Crystal	Functional	Shortest interfacial Ta–Si bond, adsorbate Ta to surface Si [Å]	Shortest Ta-Ta bond length at the adsorbate/surface interface [Å]	Shortest interfacial I–Ta bond, adsorbate I to surface Ta [Å]	Shortest interfacial I–Si bond, adsorbate I to surface Si [Å]	Maximum Ta-I bond length within the adsorbate [Å]
TaI$_4$ adsorbate on TaSi$_2$(10-12), Si-terminated	rev-vdW-DF2	2.53	3.10	2.95	2.61	3.25